DFT results

[HSE06 hybrid DFT] Mg2Sc6N [Fm-3m]: mean density of states in a window of roughly ±0.4 eV centred on E_F = 0.642 states/eV per atom
[vdW-DF3-opt2] Y3GeTe2 [P-3m1], Te_Ge[0], 24 atoms per supercell, pure elements as reference (remark: doubtful: it includes the strain energy of another functional's geometry): formation energy = -0.7 eV
[GGA-PBEsol] ordered Sn0.25Si0.75 [Cm]: v_t (polycrystal) = 3.255 km/s, Debye temperature from elastic wave velocities = 367.6 K
[HSE06 hybrid DFT] perovskite GdVO3, (100)-oriented surface, thickness t = 8.4 Å (remark: not the ground state): maximum local spin moment = 6.947 μB